Simulation summary

Formula, Case, Method, Remark, Average relative change in lattice parameter for an unconstrained cell [%], Relative change in lattice parameter c on relaxing the cell [%], in-plane lattice strain (⊥ c) on relaxing the cell [%], Linear lattice strain per unit dopant concentration [Å^3], Computed bandgap shift caused solely by the dopants' lattice strain [eV]
GaAlAs2 (P-4m2) with a substitutional Zn concentration of 3.4×10²⁰/cm³ (3.12% of Ga lattice sites), "ordered alloy phase, periodic dopants in the neutral charge state, lattice vectors of the r2SCAN-relaxed undoped host", r2SCAN meta-GGA, not checked against measurements, -0.009, 0.012, -0.019, -0.26, 0.000